Computed values

As1 Na1 Sn1 (P3m1) by DFT-HSE06 => bulk elastic modulus 29 GPa
SrCaTi2N4 (P4mm) by DFT-PBEsol => bulk elastic modulus 137 GPa
AgIn3P2Te2 (P-4m2) by GAM => bulk elastic modulus 39 GPa
K2 S1 Se3 Sn1 Th1 (Pm) by PET-MAD-S 1.6+D3(BJ) (machine-learned potential) => bulk elastic modulus 36 GPa
Ni2 Pb1 Sc2 (Immm) by DFT-PBEsol => bulk elastic modulus 107 GPa
Ga1 Pt1 Zr4 (I422) by PET-OMat-S (machine-learned potential) => bulk elastic modulus 109 GPa
AuVS2 (R-3m) by DFT-r2SCAN => bulk elastic modulus 106 GPa
YZrAl4 (F-43m) by SOGGA => bulk elastic modulus 103 GPa
silicon diselenide (I-42d) by DFT-r2SCAN => bulk elastic modulus 25 GPa
Mn3 Ni1 (Pm-3m) by DFT-r2SCAN (remark: doubtful) => bulk elastic modulus 294 GPa
Ba2 O3 Sr1 (Cmcm) by rigid-ion Morse (force field) => bulk elastic modulus 60 GPa
yttrium orthoferrite (R-3c) by DFT-PBEsol (remark: doubtful) => bulk elastic modulus 171 GPa
Sn2SSe3 (C2) by DFT-PBEsol => bulk elastic modulus 13 GPa
CaPdBr5 (C2/c) by DFT-PBEsol => bulk elastic modulus 19 GPa
Be1 N2 O1 Sr3 (P4/mmm) by DFT-HSE06 => bulk elastic modulus 81 GPa
Ca1 Ga3 La2 (P4/mmm) by DFT-HSE06 => bulk elastic modulus 48 GPa